DFT results

Compound & Space group & Method & max. long-lived d moment (PM state) [μ_B] & Largest instantaneous d-electron local moment [μ_B] & Quasiparticle mass renormalization \\
\hline
Mn2YC2 & I4/mmm & PBEsol+DMFT & 0.441 & 1.902 & 1.466 \\
Hf7Mo & P4/mmm & PBEsol+DMFT & 0.186 & 1.732 & 1.021 \\